compound	symmetry	system	functional	remark	calculated Eg [eV]	experimental value
monoclinic Sn3In8	C2/m	(110) surface, 8.7 Å film	HSE	-	0.00	-
hexagonal IrBaO3	P63mc	(10-10) surface, 4.9 Å film	HSEsol	-	0.00	bulk IrBaO3 (9R, C2/m): optical gap 0.15 eV (single crystal, approximate, gap opening below the 180 K magnetic transition)
rhombohedral Ag3CuZn4	R-3m	-	GGA-PBEsol	-	0.00	-
Cs3AgO	P63/mmc	-	GW (G0W0@PBEsol)	-	2.20	-
monoclinic ReCoSr2O6	P21/c	(010) surface, 5.5 Å film	HISS	not the ground state	3.01	-
hexagonal Ni3Ti3Ge2Si	P-62m	-	HSE	-	0.00	-
RhPt8	I4/mmm	-	HISS	-	0.00	-
TaCuGe	Pnma	(001) surface, 11.1 Å film	GGA-PBEsol	-	0.00	-